crystal	case	theory	remark	log10 of the surface reaction rate constant in s⁻¹, starting from the adsorbed state, at 400 °C	log10 of the surface reaction rate constant in s⁻¹, starting from the adsorbed state, at 600 °C	log10 of the surface reaction rate constant in s⁻¹, starting from the adsorbed state, at 800 °C	log10 of the surface reaction rate constant in s⁻¹, starting from the adsorbed state, at 1000 °C
clean Si(111)-(2×2) with adatoms	reaction BH3(g) → BH2* + H* (dissociative adsorption; BH2 goes to the Si rest atom and H to the Si adatom) at an adatom and the nearest rest atom (bare Si and bare Si), 1.54 nm² slab cell	transition-state theory on HSE06-D3(BJ)//r2SCAN+rVV10	r2SCAN+rVV10 missed its lab check on barriers	8.3	9.2	9.8	10.2